First-principles data

Calculations on La-doped polar orthorhombic Hf0.5Zr0.5O2 (Pca2₁) with La on 6.25% of cation sites and charge-compensating vacancies on 1.56% of O sites (clamped to the polar phase's (111) plane at +1% biaxial strain, in its own lowest orientation, one quasi-random Hf15Zr15La2O63 cell) with HSE06 on r²SCAN+rVV10 geometries (remark: not checked against measurements) yield a calculated band gap (counting any defect levels) of 5.0 eV.
With HSE06 on r²SCAN+rVV10 geometries, we obtain for layered hexagonal (held flat) GaN with Ca on 16.7% of the cation sites and Si on 16.7% of the cation sites (stress-free, one quasi-random Ga32Ca8Si8N48 cell) (remark: this method missed its lab check) a calculated band gap (counting any defect levels) of 2.2 eV.
With GGA-PBEsol, we obtain for monoclinic (P21/c) ZrO2 with Ce on 12.5% of the cation sites, with the dopants clustered on neighbouring sites (stress-free, Zr28Ce4O64 cell) (remark: not checked against measurements) a calculated band gap (counting any defect levels) of 2.1 eV.
Calculations on scandium and niobium co-doped tetragonal-phase HfO2 (P42/nmc), at 6.25% and 6.25% of cation sites, respectively (stress-free, one quasi-random Hf28Sc2Nb2O64 cell) with r²SCAN+rVV10 (remark: not checked against measurements; the tetragonal cell is distorted, and is tetragonal only on average) yield a calculated band gap (counting any defect levels) of 3.8 eV.
Calculations on non-polar orthorhombic ZrO2 (space group Pbcn) co-doped with 12.5 cat.% Sc and 12.5 cat.% Nb (stress-free, one quasi-random Zr24Sc4Nb4O64 cell) with HSE06 on r²SCAN+rVV10 geometries (remark: not checked against measurements) yield a calculated band gap (counting any defect levels) of 5.2 eV.
With HSE06 on r²SCAN+rVV10 geometries, we obtain for tetragonal (P42/nmc) HfO2 with Sr on 6.25% of the cation sites and compensating vacancies on 3.12% of the O sites (clamped to the polar phase's (111) plane at -2% biaxial strain, in its own lowest orientation, one quasi-random Hf30Sr2O62 cell) (remark: not checked against measurements; the tetragonal cell is distorted, and is tetragonal only on average) a calculated band gap (counting any defect levels) of 5.8 eV.
With HSE06 on r²SCAN+rVV10 geometries, we obtain for a bilayer of α-In2Se3 (fourfold side up) on α-In2Se3 (fourfold side down) in AbBcA BcAaB stacking (sites lettered from the bottom, anions in capitals) (remark: not checked against measurements) a calculated band gap of 1.4 eV.
Calculations on perovskite SrTiO3 with 1 Al_Ti and 1 Ta_Ti substitutions in 4 formula units (lowest arrangement found, stress-free, space group P4/m) with HSE06 on r²SCAN+rVV10 geometries (remark: not checked against measurements) yield a calculated band gap of 3.3 eV.